Pt2AlO6 (Pnnm)
functional: r2SCAN
44 component of the elastic stiffness tensor in Voigt notation: 116 GPa
55 component of the elastic stiffness tensor in Voigt notation: 88.7 GPa
66 component of the elastic stiffness tensor in Voigt notation: 116 GPa